HSE06 run on Ti5NbRu6 in Immm, (001) surface, 13.0 Å film (remark: doubtful: it includes the strain energy of another functional's geometry) finished: surface energy = 2.83 J/m²
r2SCAN run on BiClF2(001) in No. 63, 10.8 Å thick layer finished: surface energy = 0.34 J/m²
LDA run on NSeTi3(110) in No. 63, 12.2 Å thick layer (remark: doubtful: it includes the strain energy of another functional's geometry) finished: surface energy = 2.04 J/m²
PET-OMAD-S (machine-learned potential) run on Ba2SrIn2As4 (barium strontium indium arsenide) in No. 12, (010) face, 6.5 Å thick layer finished: surface energy = 0.59 J/m²
PET-MAD-S 1.6 (machine-learned potential) run on Cs2BiF6 (cesium bismuth fluoride) in No. 225, (111) face, 10.7 Å thick layer finished: surface energy = 0.11 J/m²
PBEsol run on americium(II) iodide(001) in No. 14, 7.6 Å thick layer finished: surface energy = 0.24 J/m²
r2SCAN+D3(BJ)-ATM run on Cd5S3SeTe in Imm2, (010) surface, 6.4 Å film (remark: doubtful: it includes the strain energy of another functional's geometry) finished: surface energy = 0.50 J/m²
HSEsol run on Ba3Mg4La intermetallic in No. 123, (110) face, 11.7 Å thick layer (remark: doubtful: it includes the strain energy of another functional's geometry) finished: surface energy = 0.55 J/m²
r2SCAN+SOC run on ScHf4Zn5 intermetallic in No. 123, (110) face, 4.6 Å thick layer (remark: doubtful: it includes the strain energy of another functional's geometry) finished: surface energy = 1.83 J/m²
sX-LDA run on BeZn4S5 in I-4m2, (100) surface, 7.4 Å film (remark: doubtful: it includes the strain energy of another functional's geometry) finished: surface energy = 0.64 J/m²
HSEsol+SOC run on La2Ni2Ga intermetallic in No. 65, (100) face, 9.8 Å thick layer (remark: doubtful: it includes the strain energy of another functional's geometry) finished: surface energy = 1.22 J/m²
PET-OMat-S (machine-learned potential) run on β-RbCrCl3 in C2/m, (100) surface, 12.0 Å film (remark: not the ground state) finished: surface energy = 0.09 J/m²
PBEsol run on Ir2InO6 (iridium indium oxide) in No. 162, (11-20) face, 5.1 Å thick layer (remark: doubtful: the reference from which the result counts may be unsound) finished: surface energy = 1.39 J/m²
vdW-DF3-opt1 run on SrCaGa2 intermetallic in No. 38, (010) face, 8.2 Å thick layer (remark: doubtful: it includes the strain energy of another functional's geometry) finished: surface energy = 0.79 J/m²
r2SCAN+rVV10 run on HgZnTe2 (mercury zinc telluride) in No. 31, (100) face, 6.6 Å thick layer finished: surface energy = 0.34 J/m²
vdW-DF2 run on InGa2AlO6 (indium gallium aluminum oxide) in No. 15, (001) face, 10.4 Å thick layer (remark: doubtful: it includes the strain energy of another functional's geometry) finished: surface energy = 1.25 J/m²
HSE06 run on AuCu8 intermetallic in No. 139, (101) face, 9.9 Å thick layer (remark: doubtful: it includes the strain energy of another functional's geometry) finished: surface energy = 1.42 J/m²
MS1 run on YCuS2 in P3m1, (11-20) surface, 3.9 Å film (remark: doubtful: it includes the strain energy of another functional's geometry) finished: surface energy = 0.52 J/m²
PBEsol run on Ti3Ni2Si4 in C2/m, (001) surface, 13.6 Å film finished: surface energy = 1.75 J/m²
LDA run on PdAg2GaF6 in P-1, (110) surface, 12.9 Å film (remark: doubtful: it includes the strain energy of another functional's geometry) finished: surface energy = 0.85 J/m²
r2SCAN run on SrCaSn intermetallic in No. 216, (110) face, 10.9 Å thick layer finished: surface energy = 0.61 J/m²
PBEsol run on CaPtCuGa2 intermetallic in No. 119, (100) face, 8.2 Å thick layer finished: surface energy = 1.04 J/m²
SevenNet-0 (machine-learned potential) run on HLiTe(110) in No. 26, 11.2 Å thick layer finished: surface energy = 0.17 J/m²
PBEsol run on SrMgH4 (strontium magnesium hydride) in No. 36, (010) face, 6.6 Å thick layer finished: surface energy = 0.35 J/m²
HSE06 run on Sr2ZnPBi in P21/m, (010) surface, 8.9 Å film finished: surface energy = 0.75 J/m²
PET-OMat-S (machine-learned potential) run on TaNbInC (tantalum niobium indium carbide) in No. 187, (11-20) face, 6.3 Å thick layer finished: surface energy = 2.17 J/m²
PBEsol run on CuBiO3 (copper bismuth oxide) in No. 62, (100) face, 9.9 Å thick layer finished: surface energy = 0.39 J/m²
PBEsol run on Mg2Ga2Al3 intermetallic in No. 12, (001) face, 13.3 Å thick layer finished: surface energy = 0.81 J/m²
HSE06 run on MnRu2Sn intermetallic in No. 225, (110) face, 6.5 Å thick layer (remark: not the ground state; doubtful: it includes the strain energy of another functional's geometry) finished: surface energy = 1.90 J/m²
MACE-MPA-0 (machine-learned potential) run on U2Fe2Sn intermetallic in No. 127, (100) face, 10.8 Å thick layer finished: surface energy = 1.36 J/m²
r2SCAN run on Ag8In2Sn intermetallic in No. 12, (001) face, 12.7 Å thick layer finished: surface energy = 0.91 J/m²
PET-OMAD-S (machine-learned potential) run on Au3Ag2 intermetallic in No. 83, (110) face, 9.0 Å thick layer finished: surface energy = 1.27 J/m²